Q: What does HSE06-D3//r²SCAN+rVV10 give for AlCl₃/Ge(111):Cl, with each top-layer Ge bonded to a single Cl (molecular adsorbate, areal density 0.80 nm⁻²) (remark: not checked against measurements)?
A: The ΔE_ads relative to ½ Al₂Cl₆(g) is 0.27 eV.

Task: estimate the r²SCAN+rVV10 result for the etch step *In + *OH + HCl(g) → *In-Cl + H2O(g) (HCl turning OH into H2O, with its Cl going to In; once the site has reacted with 1 HCl) on amorphous InGaZnO₄ at zero adsorbate coverage (1.16 nm² supercell) (remark: one patch of a glass that a learned potential made; the reference surface relaxed to a lower form).
Answer: ZPE correction to the activation energy from the adsorbed state -0.06 eV, change in zero-point energy from the separated reactants to the transition state -0.02 eV and zero-point correction to the adsorption energy before reaction 0.04 eV

Q: What does RPBE//r²SCAN+rVV10 give for the reaction Ga* + 3 F* + 2 Al(CH3)3(g) → Ga vacancy + GaF(CH3)2(g) + 2 AlF(CH3)2(g) at a top Ga atom (originally bonded to 5 F) on glassy GaF₃ (1.39 nm² supercell) (remark: r2SCAN+rVV10 missed its lab check on which materials etch; one site of one small amorphous model)?
A: The total reaction energy per atom removed is -0.92 eV.

Task: estimate the scalar-relativistic LDA result for a free pair of neutral rubidium and tantalum atoms (lowest electronic state found, relative to the separated-atom limit) (remark: not checked against measurements; lacks spin-orbit coupling, which matters here).
Answer: interaction energy ΔE_int at 1.8 Å 7.302 eV, interaction energy ΔE_int at 2 Å 2.809 eV, interaction energy ΔE_int at 2.2 Å 0.883 eV, interaction energy ΔE_int at 2.4 Å -0.115 eV, interaction energy ΔE_int at 2.6 Å -0.723 eV and interaction energy ΔE_int at 2.8 Å -1.058 eV

Task: estimate the RPBE//rev-vdW-DF2 result for breakdown of CHCC(O)CHCCC already adsorbed on iridium (211) into CHCC(O)CHC* and C2*.
Answer: energy barrier for the surface reaction from the adsorbed initial state 1.59 eV

Task: estimate the harmonic transition-state theory on optB88-vdW//rev-vdW-DF2 result for the reaction HCN* → CN* + H* on Si-terminated ZrSi2(021) (axes c < a < b) (remark: the same calculation in rev-vdW-DF2 missed its lab check on barriers; the surface itself rearranges).
Answer: log10(k_f/s⁻¹) at 200 °C 1.2, log10(k_f/s⁻¹) at 300 °C 3.4, log10(k_f/s⁻¹) at 400 °C 4.9, log₁₀(k_−1/s⁻¹), reverse step, per site with θ = 1 for each reacting adsorbate, T = 300 °C 0.8 and log₁₀ of the surface reaction probability per collision from the gas phase at 300 °C 0.0

Q: What does r2SCAN meta-GGA give for Fe on Ga's site next to interstitial H in wurtzite GaN [P63mc] (charge 0, Cs symmetry, local vibrational mode: the 2nd highest of 4, a bend or wag of H across its bond to N)?
A: The harmonic wavenumber is 883 cm-1 and the harmonic LVM frequency for ¹⁵N instead of ¹⁴N at one nitrogen located 1.03 Å from the defect hydrogen is 880 cm-1.

Q: What does BEEF-vdW on rescaled rev-vdW-DF2 geometries give for substitutional As at the Si site 1.6 Å below the Ni/Si-terminated NiSi(010) surface (indexed with b < a < c) (remark: the same calculation in rev-vdW-DF2 missed its lab check on pure metals; metastable, as a structure with a displaced host atom lies lower)?
A: The ΔE_sub (As from AsH₃(g) − 3/2 H₂(g), Si to Si(s)) is 0.00 eV and the segregation energy relative to the equivalent site 5.0 Å below the surface (negative if this site is favored) is -0.02 eV.

Task: estimate the CCSD(T)//ωB97X-D3(BJ) result for the gas-phase dissociative electron attachment e⁻ + GeMeCl3 → GeCl3 + CH3⁻ (remark: not checked against measurements).
Answer: thermochemical onset at 0 K 3.38 eV

Task: estimate the HSE06 hybrid DFT result for V_As near the interface of Al₂O₃ with cation-terminated In₀.₅Ga₀.₅As(001) (7.9 Å deep in In₀.₅Ga₀.₅As from its bottom cation-terminated (001) interface with Al₂O₃ (interface 2), site with 2 Ga and 2 In nearest neighbors) (remark: one site in one model; the defect moves or rebonds away from this site; includes a wider rearrangement of the stack; not converged with the cell's size; this method missed its lab check).
Answer: effective U for charge state -2 -0.14 eV

Task: estimate the rev-vdW-DF2 result for Mo(C₆H₆)₂ adsorbed on the Mo(110) surface precovered with 1.7 × 10^14 C₆H₆/cm² (supercell area of 1.75 nm²).
Answer: minimum bond length from adsorbed-species carbon to surface molybdenum 2.26 Å, r_max(Mo–C), adsorbate-internal bonds 2.53 Å and longest C-C bond length in the adsorbate 1.49 Å

Q: What does rev-vdW-DF2//r²SCAN+rVV10 give for the reaction Hf(NMe2)4 → Hf(NMe2)3* + NMe2* (Hf(NMe2)4 = tetrakis(dimethylamido)hafnium) at a full inhibitor layer of acetic acid (bound by AcOH → C2H3O2* + ½ H2; 6.7 per nm²), less one molecule per cell, on Cu (111), bare (surface cell area 1.48 nm²) (remark: not checked against measurements; the inhibitors move aside, over an unknown barrier)?
A: The E_TS relative to the separated reactants is 0.23 eV, the E_a from the adsorbed state is 0.83 eV and the reaction energy to the adsorbed products, relative to the separated reactants is -0.12 eV.

Task: estimate the HSE06 hybrid DFT result for the Zr_Al–Vac_Al pair in 2H-AlN (lowest formation energy configuration for each q) (remark: not checked against measurements).
Answer: relaxation volume for q = -2, E_F at the VBM 10.8 Å^3, relaxation volume of the defect with charge -2, electron chemical potential at the CBM -3.2 Å^3, dΔE_f/dε for (001) in-plane biaxial strain (positive in tension), q = -2, ε_F = 0 at the VBM -651 meV/%, dE_f/dε for uniaxial stress ∥ [100] (ε > 0 in tension, q = -2, E_F = E_VBM, min. over orientations) -250 meV/% and max ∂E_form/∂ε for [100] uniaxial stress, tension positive, maximum taken over orientations, charge state q = -2, ε_F = VBM -222 meV/%

Task: estimate the r²SCAN ΔSCF on r²SCAN+rVV10 geometries result for a C atom (in C12H29N3Ta; bonded to N and 3 C) of reacted Ta(NtBu)(NEt2)3 (split into C12H29N3Ta (on Si and Ti) and C4H10N (on Si and Ti)) on TiSi₂(001) (Strukturbericht C54, clean surface) (surface concentration Γ = 0.64 nm⁻²) (remark: its lab check passed, but had no case like this; the thin slab distorts; the surface is metastable, as it has a lower form; other products may be lower).
Answer: C 1s XPS peak position on a Fermi-referenced binding-energy scale calibrated with one measured line 286.27 eV

Task: estimate the rev-vdW-DF2//r²SCAN+rVV10 result for H₂S on F- and NH-terminated β-Si₃N₄(0001) (6.0 and 6.0 per nm², respectively) (molecular adsorbate, areal density 0.67 nm⁻²) (remark: not checked against measurements).
Answer: energy of adsorption, negative when adsorption is favorable -0.27 eV

Q: What does r²SCAN+rVV10 give for a 4-atom W cluster on bare CoSi₂(111), ending in a Si-Co-Si trilayer (energetically preferred flat adsorption geometry) (remark: the flat form isn't level)?
A: The minimum W-W interatomic distance in the cluster is 2.58 Å, the minimum distance to surface Si atoms is 2.38 Å, the q_B(cluster) is 0.74 e, the Hirshfeld net spin population N↑ − N↓ of the cluster is 2.2 μ_B and the adhesion energy of the cluster to the support, without cluster relaxation energy (positive = attractive) is 20.01 eV.

Q: What does HSE06 on r²SCAN geometries give for 1/6[11-2](111) slip in InAs [F-43m] (glide set, ε_xx = ε_yy = −2% with z along the slip-plane normal) (remark: not checked against measurements; the cell has little or no gap)?
A: The unstable stacking-fault energy, relaxed only along the normal is 1128 mJ/m² and the generalized stacking fault energy (GSFE) at the end of the slip path, relaxed only normal to the fault plane is 26.9 mJ/m².

Q: What does HSE06-D3//r²SCAN+rVV10 give for SOCl2 adsorbed on amorphous HfO2 with 6.7 OH per nm² (coverage 0.84 per nm², reacted: split into SO2Cl (with O from the surface, on Hf) and Cl (on Hf), 1 S-Cl bond opened) (remark: not checked against measurements; one small patch, and a learned potential made the glass; other products may be lower)?
A: The adsorption energy of the reacted state relative to the gas-phase molecule (negative if exothermic) is -2.10 eV.

Q: What does r²SCAN+rVV10 give for La-substituted polar orthorhombic ZrO₂ with La on 6.25% of cation sites and 1.56% of the O sites vacant to compensate it ((001) thin film under 0% biaxial strain, one quasirandom Zr₃₀La₂O₆₃ supercell)?
A: The density is 6.038 g/cc and the effective polar phonon frequency ω_eff is 292 cm-1.

Task: estimate the a collision-limit estimate on r²SCAN-D4//PBE0-D3(BJ) result for the gas-phase reaction Ru(CO)5 → Ru(CO)4 + CO (remark: not checked against measurements).
Answer: log10 of an upper bound on the high-pressure rate constant in s⁻¹ at 200 °C 1.9, log10 of an upper bound on the high-pressure rate constant in s⁻¹ at 300 °C 4.8 and log10 of an upper bound on the high-pressure rate constant in s⁻¹ at 400 °C 6.8

Task: estimate the harmonic transition-state theory on optB88-vdW//rev-vdW-DF2 result for the reaction Si2H6* → SiH3SiH2* + H* on Ru/Si-terminated CsCl-type RuSi(110) (remark: the same calculation in rev-vdW-DF2 missed its lab check on barriers; a bond is so stretched that an adsorbate may be little more than its pieces; it probably has a faster way to split).
Answer: log₁₀(k_−1/s⁻¹), reverse step, per site with θ = 1 for each reacting adsorbate, T = 300 °C 10.2

Q: What does optB86b-vdW give for an antiparallel bilayer of SnS2 sliding from AbC AcB to AbC BaC stacking (sites lettered from the bottom, anions in capitals) (remark: not checked against measurements)?
A: The lattice constant set equal to that of the freestanding monolayer is 3.669 Å, the change in the electrostatic potential step (top vacuum minus bottom vacuum) is -35.1 mV, the out-of-plane 2D switchable polarisation (magnitude of ΔP_z/2) is 0.156 pC/m, the C11 (2D, monolayer) is 73.3 N/m and the C12 (2D, monolayer) is 17.4 N/m.

Task: estimate the r²SCAN+rVV10 result for a tetragonal P4mm BaTiO₃(001) ferroelectric capacitor with V(001) electrodes under short-circuit boundary conditions (17 cation planes thick, ending in BaO, bcc V strained to fit the film, abrupt single-domain model, polarity named as it started, planes counted from the interface that the polarization points away from) (remark: not checked against measurements; the electrode is strained by up to 5.9%; the film lost most of its polarization as it relaxed).
Answer: average cation Bader charge in cation layer 1 1.42 e, average cation Bader charge in cation layer 2 2.21 e, average cation Bader charge in cation layer 3 1.56 e, average cation Bader charge in cation layer 4 2.26 e, average cation Bader charge in cation layer 5 1.56 e and average cation Bader charge in cation layer 6 2.27 e

Task: estimate the ωB97M-V/C-PCM//B3LYP-D4 result for the aqueous cleavage of the Si-N bond of Si(OH)F2-NHSiH3 (a cluster model of silicon nitride) by HF with H3O⁺ (3 further explicit waters, etchant at 1 mol/L, its parts already together, an alternative to the lowest path found, associative path) (remark: this method missed its lab check; rough, as a constrained structure stands in for a saddle; ωB97M-V's Si-N barriers are far below those from measured etch rates).
Answer: activation free energy at 25 °C (largest rise from the reactants or any earlier minimum) 62.9 kJ mol⁻¹

Task: estimate the r²SCAN+rVV10//rev-vdW-DF2 result for RhZn13 [C2/m] (remark: not checked against measurements).
Answer: heat of formation -0.14 eV/atom

Q: What does HSE06 (partly with r²SCAN force constants) + T-matrix and Boltzmann transport give for interstitial Li in zinc-blende GeSi [F-43m] (ordered model, charge +1, no free-carrier scattering) (remark: the same calculation in r2SCAN missed its lab check on dopants that give free carriers; the real, disordered material conducts heat much less well)?
A: The concentration of defects at which the phonon thermal conductivity at room temperature falls by 10% is 5.2e+19 per cm³.

Q: What does DFT-LDA give for Ruddlesden-Popper-type Ba₂SnO₄ (at zero stress) (remark: not checked against measurements)?
A: The energy relative to 1 perovskite BaSnO3 + 1 rock-salt BaO is -460.3 meV per formula unit.

Q: What does r²SCAN+rVV10//rev-vdW-DF2 give for the reaction AlH3(N(CH3)3)* → AlH2(N(CH3)3)* + H* on Al-terminated γ-TiAl(110) (remark: the same calculation in rev-vdW-DF2 missed its lab check; the slab's lower magnetic state isn't used)?
A: The energy barrier for the surface reaction from the adsorbed initial state is 0.23 eV and the E_TS − E(gas-phase reactant) is -1.94 eV.

Task: estimate the ωB97X-D3(BJ) result for gaseous MoO2ClI⁻ (doublet, anion of: chloroiododioxomolybdenum).
Answer: unpaired spin population on chlorine from Hirshfeld analysis 0.08 and unpaired spin population on iodine from Hirshfeld analysis 0.07

Q: What does transition-state theory on ωB97M-V//r²SCAN+rVV10 give for the reaction MoF6 → MoF5* + F* (opening one of the surface's Si-O bonds) on methylated amorphous SiO2 (a model of SiOCH), with 2.8 Si-CH3 and 1.4 OH per nm² (1.45 nm² cell, gas at 10 Pa) (remark: r2SCAN+rVV10 missed its lab check on sticking probabilities; one patch of a glass that a learned potential made; the product can fall back, so it assumes a further step that takes 1 s; the slab may have a lower form; with estimated vibrations)?
A: The log10 of the net rate per site in s⁻¹ at 150 °C, for this reaction in the absence of competing ones is -6.6, the log10 of the net rate per site in s⁻¹ at 250 °C, for this reaction in the absence of competing ones is -7.1, the log10 of the net rate per site in s⁻¹ at 350 °C, for this reaction in the absence of competing ones is -8.1 and the log10 of the net rate per site in s⁻¹ at 450 °C, for this reaction in the absence of competing ones is -8.9.

Q: What does r²SCAN+rVV10 give for one H2O molecule in non-crystalline SiOₓ of composition x = 1.75 (Si₄₀O₇₀ cell) (at the saddle point of the hop through one cell's limiting aperture, a ring window of 7 Si and 6 O atoms, centered 2.37 Å from the closest atom of the undeformed glass, nearest contact H–O 1.94 Å) (remark: the glass is a bond-switching model)?
A: The highest harmonic eigenfrequency of the guest with the glass immobilised is 3850 cm-1, the 2nd largest harmonic wavenumber of the guest species with the host immobilized is 3760 cm-1, the 3rd highest harmonic frequency of the guest (host atoms fixed) is 1620 cm-1, the ω_harm of the guest (4th highest mode, fixed host) is 440 cm-1, the ω_harm of the guest (5th highest mode, fixed host) is 310 cm-1 and the ω_harm of the guest (6th highest mode, fixed host) is 280 cm-1.

Task: estimate the HSE06 on r²SCAN geometries result for an O atom (bonded to 1 In, 1 Ga and 1 Zn at 1.81 to 2.15 Å) in amorphous 2:1:2 indium-gallium-zinc oxide (pristine, quenched model 3) (remark: such values missed their lab check; a learned potential made the glass).
Answer: ¹⁷O quadrupolar coupling constant C_Q 5.33 MHz